First-principles data

crystal	symmetry	case	theory	remark	²⁹Si a_iso [MHz]	silicon-29 dipolar hyperfine coupling constant (A∥ − A_iso)/2 [MHz]
beta-Si3N4	P63/m	Tc on Si's site, charge +1, spin 1, about Cs symmetry, nucleus: Si with 4 N at 1.72 to 1.75 Å, 3.09 Å from the atom with the most spin, mean of 2 alike	r²SCAN on HSE06 geometries	the isotropic part lacks core polarization	-9.40	-0.86
zinc-blende InP	F-43m	Si on In's site next to a vacancy of In, charge -1, spin 1/2, about C1 symmetry, nucleus: Si with 4 P at 2.24 to 2.33 Å, part of the defect, 4.98 Å from the atom with the most spin	DD-PBE0 on HSE06 geometries	the isotropic part lacks core polarization	0.64	-0.11